Within PET-OMat-S (machine-learned potential), Hf2ZrGa3Al6 (Fmmm) (remark: without LO-TO splitting) is found to have a highest optical phonon frequency at Γ of 316 cm^-1. trigonal Ta5VC6 (No. 164) was studied in DFT-PBEsol, where its second-order elastic constant C33 equals 580.8 GPa, its second-order elastic constant C44 equals 268.2 GPa, its ν_VRH equals 0.224, its polycrystalline P-wave velocity equals 6.917 km/s, its vt (polycrystal) equals 4.127 km/s and its Debye characteristic temperature from elastic data equals 619.0 K.